First-principles data

| compound | symmetry | functional | result |
|---|---|---|---|
| AuCo8Ge8Te7 | P1 | hybrid DFT (HSE06) | calculated band gap 0.00 eV |
| Mg2SrN2 | P-3m1 | an optimally tuned hybrid (PBE-based) | tuned share of exact exchange at short range 20.9 %; spread of the Wannier function that it's tuned on 1.77 Å² |